DFT results

- C12H9GdN2O8 [#9]: HSE06 hybrid DFT computed electronic band gap 3.14 eV